First-principles data

Crystal & System & Theory & Remark & Result \\
\hline
amorphous SiO$_2$ (low density) & one CO2 molecule & r2SCAN on r2SCAN+rVV10 geometries & not checked against measurements; the glass is a bond-switching model; in some cells what the saddle joins is unconfirmed, or a lower path may be missing, or the top is approximate, as no saddle converged, or one of the path's saddles is unconfirmed, so the barrier may be too low & barrier to permeation (highest point of the easiest path through the glass, relative to the free gas, median over 5 cells) -0.01 eV; barrier to diffusion (highest point of the easiest path through the glass, relative to the lowest site, median over 5 cells) 0.22 eV \\
substitutional Mn on the S site in freestanding 2H-WS$_2$ monolayer & - & HSE06 & may be a broken-symmetry spin state; such sites, shapes and spins missed their lab check & net spin moment (charge 0) 3 μB; net spin moment (charge -1) 4 μB \\